Computed values

According to HISS, the GaInSb2(010) surface (Pmc2_1) (7.7 Å slab) has an ionization energy of 5.03 eV.

At the DFT (LDA) level, the (11-20) facet of thallium hexafluorogermanate (Tl2GeF6) (P-3m1) (8.7 Å slab) shows an ionization energy of 7.95 eV.